First-principles data

[DFT-PBE] hexagonal ordered Ta0.25Nb0.75C (space group P-6m2), +2.4% biaxial strain in the (0001) plane, other dimensions held: mean distance to the nearest neighbour = 2.191 Å, shortest distance from Ta to its first shell of neighbours = 2.191 Å, longest distance from Ta to its first shell of neighbours = 2.209 Å
[DFT-PBEsol] CaMg14Nb (space group P-6m2), +1.6% biaxial strain in the (0001) plane, other dimensions held: mean distance to the nearest neighbour = 3.077 Å, shortest distance from Ca to its first shell of neighbours = 3.261 Å, longest distance from Ca to its first shell of neighbours = 3.262 Å
[DFT-PBE] hexagonal Lu2InGaO6 (space group P-6m2): mean distance to the nearest neighbour = 2.064 Å, lattice constant a = 3.538 Å, lattice constant c = 11.95 Å, mean distance from the Lu site to its 6 nearest neighbours = 2.255 Å
[DFT-PBEsol] orthorhombic TaFe (space group Cmmm) (remark: doubtful): mean distance to the nearest neighbour = 2.579 Å, lattice constant c = 3.959 Å
[DFT-r2SCAN] rock salt lithium chloride (space group Fm-3m), -1% biaxial strain in the (001) plane (remark: doubtful): mean distance to the nearest neighbour = 2.515 Å, shortest distance from Li to its first shell of neighbours = 2.515 Å, longest distance from Li to its first shell of neighbours = 2.566 Å, strain normal to the (001) plane = 1.005 %
[DFT-PBEsol] Cu4In (space group P-6m2), on the lattice of Ag4In: mean distance to the nearest neighbour = 2.594 Å, mean distance from the Cu site to its 12 nearest neighbours = 2.841 Å
[DFT-PBEsol] tetragonal BaSrIrO4 (space group I4mm), +4.5% shear strain between [110] and [001]: mean distance to the nearest neighbour = 2.152 Å, shortest distance from Ba to its first shell of neighbours = 2.507 Å, longest distance from Ba to its first shell of neighbours = 2.879 Å
[DFT-PBE] triclinic Al5GaAs4Sb2 (space group P1), +2% biaxial strain in the (100) plane, other dimensions held: mean distance to the nearest neighbour = 2.543 Å, shortest distance from As to its first shell of neighbours = 2.511 Å, longest distance from As to its first shell of neighbours = 2.573 Å
[PBE+D3(BJ)] tetragonal AgSbF2Br2 (space group P4mm), +1% biaxial strain in the (001) plane, other dimensions held: mean distance to the nearest neighbour = 2.490 Å, shortest distance from Sb to its first shell of neighbours = 2.169 Å, longest distance from Sb to its first shell of neighbours = 2.169 Å
[DFT-PBEsol] trigonal AsGa3N4 (space group P3m1), on the lattice of InGa3N4: mean distance to the nearest neighbour = 1.968 Å, mean distance from the As site to its 4 nearest neighbours = 2.157 Å
[DFT-PBE] tetragonal CaMgNb2P4 (space group P4/mmm), on the lattice of CaMgTi2P4: mean distance to the nearest neighbour = 2.610 Å, mean distance from the Nb site to its 6 nearest neighbours = 2.622 Å
[DFT-PBEsol] orthorhombic RuOS (space group Pmn2_1), +1.6% biaxial strain in the (001) plane, other dimensions held: mean distance to the nearest neighbour = 1.888 Å, shortest distance from Ru to its first shell of neighbours = 2.184 Å, longest distance from Ru to its first shell of neighbours = 2.297 Å
[rev-vdW-DF2] monoclinic Cu2OF2 (space group C2/m), on the lattice of Sn2OF2: mean distance to the nearest neighbour = 1.859 Å, mean distance from the Cu site to its first shell of neighbours = 1.919 Å
[DFT-PBE] CaSnO2, 2D sheet, -1.6% biaxial strain in its plane: mean distance to the nearest neighbour = 2.154 Å, height between the outermost atoms = 2.015 Å, shortest distance from Sn to its first shell of neighbours = 2.112 Å, longest distance from Sn to its first shell of neighbours = 2.308 Å
[DFT-PBEsol] tetragonal Sr2SnTiO6 (space group P4/mmm), on the lattice of Ba2SnTiO6: mean distance to the nearest neighbour = 2.156 Å, mean distance from the Sr site to its 12 nearest neighbours = 2.867 Å
[DFT-PBE] trigonal Sr2In2SnPb (space group P3m1), on the lattice of Sr2In2GaPb: mean distance to the nearest neighbour = 3.072 Å, mean distance from the Sn site to its 3 nearest neighbours = 2.916 Å
[DFT-PBE] SiGe (space group Pnma), +3% uniaxial strain along [010], other dimensions held: mean distance to the nearest neighbour = 2.429 Å, shortest distance from Si to its first shell of neighbours = 2.419 Å, longest distance from Si to its first shell of neighbours = 2.454 Å
[DFT-PBE] FeCoNi2B4 (space group Pmm2), +3% shear strain between [100] and [010]: mean distance to the nearest neighbour = 1.952 Å, shortest distance from Fe to its first shell of neighbours = 2.076 Å, longest distance from Fe to its first shell of neighbours = 2.175 Å
[DFT-PBE] cubic PtCd2 (space group Fm-3m), on the lattice of PtGa2: mean distance to the nearest neighbour = 2.602 Å, mean distance from the Cd site to its 4 nearest neighbours = 2.602 Å
[DFT-PBEsol] orthorhombic ScNbGa2Sb2 (space group Amm2), +2.4% biaxial strain in the (001) plane, other dimensions held: mean distance to the nearest neighbour = 2.853 Å, shortest distance from Nb to its first shell of neighbours = 2.912 Å, longest distance from Nb to its first shell of neighbours = 2.965 Å
[DFT-PBEsol] ferroelectric orthorhombic hafnium oxide, +2.4% biaxial strain in the (010) plane, other dimensions held: mean distance to the nearest neighbour = 2.063 Å, shortest distance from O to its first shell of neighbours = 2.035 Å, longest distance from O to its first shell of neighbours = 2.345 Å
[DFT-PBE] Bi6SSe2Te6, 2D sheet: mean distance to the nearest neighbour = 3.006 Å, height between the outermost atoms = 7.443 Å, lattice constant a = 7.500 Å, mean distance from the Bi site to its 6 nearest neighbours = 3.117 Å
[DFT-PBE] ReMoO6 (space group Cmmm), +1.5% biaxial strain in the (100) plane, other dimensions held: mean distance to the nearest neighbour = 1.900 Å, shortest distance from Mo to its first shell of neighbours = 1.899 Å, longest distance from Mo to its first shell of neighbours = 1.954 Å
[DFT-PBEsol] monoclinic CoNi3SiPb3 (space group Pm), on the lattice of CoNi3SiGe3: mean distance to the nearest neighbour = 2.272 Å, mean distance from the Pb site to its first shell of neighbours = 2.516 Å
[DFT-PBE] monoclinic ZnSn2GeO4 (space group Cm), +2.4% biaxial strain in the (100) plane, other dimensions held: mean distance to the nearest neighbour = 2.063 Å, shortest distance from Zn to its first shell of neighbours = 2.074 Å, longest distance from Zn to its first shell of neighbours = 2.074 Å
[DFT-PBEsol] hexagonal hafnium diboride (HfB2) (space group P6/mmm), on the lattice of NbB2: mean distance to the nearest neighbour = 2.001 Å, mean distance from the Hf site to its 12 nearest neighbours = 2.428 Å
[DFT-PBE] rhombohedral Au3AgSn4 (space group R3), +1% biaxial strain in the (0001) plane, other dimensions held: mean distance to the nearest neighbour = 2.911 Å, shortest distance from Ag to its first shell of neighbours = 3.003 Å, longest distance from Ag to its first shell of neighbours = 3.181 Å
[DFT-PBE] RuIrNiCu (space group Pmm2), -1.5% uniaxial strain along [100], other dimensions held: mean distance to the nearest neighbour = 2.565 Å, shortest distance from Ni to its first shell of neighbours = 2.563 Å, longest distance from Ni to its first shell of neighbours = 2.672 Å
[DFT-PBEsol] NbMoS2Se2, 2D sheet: mean distance to the nearest neighbour = 2.459 Å, height between the outermost atoms = 3.366 Å, lattice constant a = 3.293 Å, lattice constant b = 5.700 Å, mean distance from the Nb site to its 6 nearest neighbours = 2.522 Å
[rev-vdW-DF2] monoclinic TiPtS4 (space group P2/m), on the lattice of CrPtS4: mean distance to the nearest neighbour = 2.411 Å, mean distance from the Ti site to its 6 nearest neighbours = 2.430 Å
[DFT-PBEsol] Pb4S2SeTe, sheet: mean distance to the nearest neighbour = 2.761 Å, height between the outermost atoms = 3.091 Å, lattice constant a = 4.307 Å, lattice constant b = 8.731 Å, mean distance from the Pb site to its first shell of neighbours = 2.852 Å
[DFT (LDA)] hexagonal MnAu3B2C2 (space group P-6m2), on the lattice of MnRh3B2C2: mean distance to the nearest neighbour = 1.934 Å, mean distance from the Au site to its 6 nearest neighbours = 2.186 Å